DFT results

According to DFT (r2SCAN), Li₂MgAg₄Zn in R-3m has a D(E) averaged from about 0.2 eV below to about 0.2 eV above E_F of 0.289 states/eV per atom.
According to DFT (PBEsol), Fe₂CoPt(001) in Cmcm (8.1 Å thick layer) has a D(E) averaged from about 0.2 eV below to about 0.2 eV above E_F of 0.768 states/eV per atom, a spin polarization near the Fermi level of -50.28 % and a maximum spin magnetic moment on a single atom of 3.008 Bohr magnetons.